According to HSE06-D3(BJ)//r2SCAN+rVV10, the reaction O-H* + Ta(NtBu)(NMe2)3 → O-Ta(NtBu)(NMe2)2* + HNMe2 (Ta(NtBu)(NMe2)3 = (tert-butylimido)tris(dimethylamido)tantalum) on a-SiO2 (4.1 OH/nm²) (1.45 nm² periodic slab model) (remark: r2SCAN+rVV10 missed its lab check on barriers; a lower path may exist; one patch of a glass that a learned potential made; the saddle may be that of another motion; the slab has a lower form) has a ΔE‡ (from the adsorbed state) of 0.13 eV and a TS energy relative to separated reactants of -1.39 eV.

At the ωB97M-V//r2SCAN+rVV10 level, the etch step (*N)SiF3 + HCOOH(g) → *NH + SiF3(OCHO)(g) (HCOOH breaking the last Si-N back bond; once the site has reacted with 2 HF) on beta-Si3N4 (0001) surface bearing 6.0 NH2 and 6.0 NH per nm² (in-plane supercell area: 1.50 nm2) (remark: r2SCAN+rVV10 missed its lab check on barriers) shows a ΔE‡ relative to the adsorbed state of 0.86 eV, a TS energy relative to separated reactants of 0.20 eV, a barrier for the reverse step, starting from an intermediate of 1.19 eV and an effective barrier including desorption, defined as the largest rise from any state to a later state of 0.98 eV.

At the rev-vdW-DF2//r2SCAN+rVV10 level, the reaction Si2H6(g) → SiH3* + SiH3* (dissociative adsorption; the two halves go to neighbouring atoms of two dimers in one row) at whichever two nearby dimer atoms give the lowest path (bare Ge and bare Ge) on clean Ge-terminated Si(001)-(2×1) (2.36 nm² simulation cell) (remark: r2SCAN+rVV10 missed its lab check on barriers; a lower path may exist) shows a transition-state energy relative to the adsorbed state of 0.97 eV, a transition state energy with respect to the isolated reactants of 0.46 eV, a reverse activation barrier E_a(rev) of 1.96 eV and a maximum uphill energy along the reaction pathway, from any state to any later one of 0.97 eV.

At the r2SCAN+rVV10 level, the reaction SiCl4(g) → SiCl3* + Cl* (dissociative adsorption) at the two atoms of one dimer (bare Si and bare Si) on otherwise Cl-covered Si(001)-2×1 (2.36 nm² cell) (remark: this method missed its lab check on barriers) shows a transition-state energy above the adsorbed reactants of 0.58 eV, an E_TS relative to the separated reactants of 0.09 eV, a reverse activation barrier E_a,r of 2.20 eV and a maximum cumulative rise in energy from any state to a later one on the reaction profile, net of any dips of 0.58 eV.

According to optB88-vdW//r2SCAN+rVV10, the reaction WF5* + H2 → WHF4* + HF on amorphous Al2O3 with 7.2 OH per nm², carrying the product of O-H* + WF6 → O-WF5* + HF (1.11 nm² cell) (remark: not checked against measurements; one patch of a glass that a learned potential made; the precursor's own reaction is doubtful; the slab has a lower form) has a ΔE‡ (from the adsorbed state) of 1.79 eV, a TS energy relative to separated reactants of 1.63 eV, a ΔE_rxn (separated reactants → adsorbed products) of 0.79 eV, a reaction energy to the fully separated products, referenced to the separated reactants of 1.63 eV and a desorption energy of the gaseous by-product of 0.83 eV.

At the ωB97M-V//r2SCAN+rVV10 level, the reaction O-H* + WF6 → O-WF5* + HF (first ligand exchange) on a-InGaZnO4 with 6.9 OH/nm² (1.16 nm² simulation cell) (remark: r2SCAN+rVV10 missed its lab check on barriers; a lower path may exist; one patch of a glass that a learned potential made; other bonds change too) shows a transition-state energy relative to the adsorbed state of 0.45 eV, a transition state energy with respect to the isolated reactants of -1.34 eV, a reverse barrier height with respect to the products in their adsorbed state of 0.35 eV and an energetic span of the reaction path, desorption included (largest rise from any state to a later one) of 0.88 eV.